DFT results

With r2SCAN+rVV10, we obtain for the band of the Al-O stretch of O bonded to Al and Hf (mixed with the Hf-O stretch of O bonded to Al and Hf; one mode per cell) at the reacting site after the step O-H* + Hf(NMe2)4 → O-Hf(NMe2)3* + HNMe2 on (OH + H)/AlN(10-10) at full coverage (one OH atop each surface Al, one H atop each surface N) (0.9 nm² surface cell) (remark: noisy force constants; the product may have lower forms) an axial component of the bond's Cartesian interatomic force constant of 20.3 eV/Å² and a relative contribution of the named vibration to the band of 71 %.